SiO2(101) surface in the α-cristobalite phase with a silanol number of 4.9 OH/nm² (single silanols), etch step (*O)SiF3 + SF4(g) → *OSF3 + SiF4(g) (SF4 breaking the last Si-O back bond; once the site has reacted with 2 HF), 1.63 nm² slab model by rev-vdW-DF2//r2SCAN+rVV10 (remark: not checked against measurements; a better way to the gas may need less) -> desorption energy of the gaseous product 0.19 eV
H-terminated Si(001)-(2×1), reaction H* + H* → H2(g) (recombinative desorption; both atoms leave one Ge atom) with both atoms from the first of two neighbouring top atoms that aren't dimerised (GeH-H and GeH-H), lateral cell area of 2.36 nm² by ωB97M-V//r2SCAN+rVV10 (remark: not checked against measurements; includes a rearrangement after desorption) -> desorption energy of the gaseous product -0.15 eV